DFT results

Within r²SCAN, CaGa2Sb2O7 (space group No. 155) is found to have a 5p-projected electron count per Sb site in the occupied bands of 1.6, an occupied Sb 5p band center relative to the valence band maximum of -3.11 eV, a 2p-projected electron count per O site in the occupied bands of 5.0 and an occupied O 2p band center relative to the valence band maximum of -2.55 eV.
Within r²SCAN, Ca2Ni2Ge2N (space group No. 12) is found to have a 3d-projected electron count per Ni site in the occupied bands of 8.7, a band center ε_3d − E_F of occupied Ni states of -2.40 eV, a 4s-projected electron count per Ge site in the occupied bands of 1.6, a band center ε_4s − E_F of occupied Ge states of -8.95 eV, a 4p-projected electron count per Ge site in the occupied bands of 3.4 and a band center ε_4p − E_F of occupied Ge states of -2.98 eV.
Within r²SCAN, the Ca-Mg-Ni compound Ca2MgNi2 (space group No. 71) is found to have a 3d-projected electron count per Ni site in the occupied bands of 9.1 and a band center ε_3d − E_F of occupied Ni states of -1.49 eV.
barium holmium oxide (Ba3Ho4O9) (space group No. 155) was studied in r²SCAN, where its 5p-projected electron count per Ba site in the occupied bands equals 5.9, its occupied Ba 5p band center relative to the valence band maximum equals -10.96 eV, its 5d-projected electron count per Ho site in the occupied bands equals 1.3, its occupied Ho 5d band center relative to the valence band maximum equals -1.90 eV, its 2p-projected electron count per O site in the occupied bands equals 5.1 and its occupied O 2p band center relative to the valence band maximum equals -1.25 eV.
the La-In-Bi compound La2InBi5 (space group No. 65) was studied in r2SCAN+rVV10, where its 6s-projected electron count per Bi site in the occupied bands equals 1.8, its band center ε_6s − E_F of occupied Bi states equals -10.94 eV, its 6p-projected electron count per Bi site in the occupied bands equals 3.2 and its band center ε_6p − E_F of occupied Bi states equals -2.68 eV.
K4P2Se6·4H2O (space group No. 64) was studied in r²SCAN, where its 3p-projected electron count per K site in the occupied bands equals 6.0, its occupied K 3p band center relative to the valence band maximum equals -13.04 eV, its 1s-projected electron count per H site in the occupied bands equals 0.4, its occupied H 1s band center relative to the valence band maximum equals -8.06 eV, its 3p-projected electron count per P site in the occupied bands equals 2.3 and its occupied P 3p band center relative to the valence band maximum equals -4.31 eV.
Within r²SCAN, potassium palladium oxide (K2PdO2) (space group No. 71) is found to have a 3p-projected electron count per K site in the occupied bands of 5.9, an occupied K 3p band center relative to the valence band maximum of -13.99 eV, a 4d-projected electron count per Pd site in the occupied bands of 8.6, an occupied Pd 4d band center relative to the valence band maximum of -2.46 eV, a 2p-projected electron count per O site in the occupied bands of 5.1 and an occupied O 2p band center relative to the valence band maximum of -2.92 eV.
Within r2SCAN+U, Co2(SO4)3 (space group No. 167) is found to have a 3d-projected electron count per Co site in the occupied bands of 6.7, an occupied Co 3d band center relative to the valence band maximum of -4.94 eV, a 3p-projected electron count per S site in the occupied bands of 1.2, an occupied S 3p band center relative to the valence band maximum of -6.38 eV, a 2p-projected electron count per O site in the occupied bands of 4.9 and an occupied O 2p band center relative to the valence band maximum of -3.18 eV.
Lu2AlSi2 (space group Immm) was studied in r²SCAN, where its 3p-projected electron count per Si site in the occupied bands equals 2.9 and its band center ε_3p − E_F of occupied Si states equals -3.27 eV.
the Pd-Pt compound Pd5Pt4 (space group No. 139) was studied in r²SCAN, where its 4d-projected electron count per Pd site in the occupied bands equals 9.2, its band center ε_4d − E_F of occupied Pd states equals -2.65 eV, its 5d-projected electron count per Pt site in the occupied bands equals 8.9 and its band center ε_5d − E_F of occupied Pt states equals -3.19 eV.
CuNi3Pd2Te8 (space group R3m) was studied in r²SCAN, where its 5s-projected electron count per Te site in the occupied bands equals 1.9, its band center ε_5s − E_F of occupied Te states equals -11.92 eV, its 5p-projected electron count per Te site in the occupied bands equals 4.3 and its band center ε_5p − E_F of occupied Te states equals -3.65 eV.
Within r²SCAN, titanium palladium copper arsenide (Ti3Pd2Cu2As4) (space group No. 6) is found to have a 3d-projected electron count per Ti site in the occupied bands of 2.9, a band center ε_3d − E_F of occupied Ti states of -2.25 eV, a 4d-projected electron count per Pd site in the occupied bands of 9.2, a band center ε_4d − E_F of occupied Pd states of -3.85 eV, a 3d-projected electron count per Cu site in the occupied bands of 9.7 and a band center ε_3d − E_F of occupied Cu states of -3.86 eV.